First-principles data

With MACE-MPA-0+D3(BJ) (machine-learned potential), we obtain for Sr2HfZrO6 (I4/m) (remark: doubtful: the cell and its end members may not have kept one structure) an alloy formation enthalpy from the I4/mcm parent compounds SrZrO3 and SrHfO3 of 0.949 meV atom⁻¹.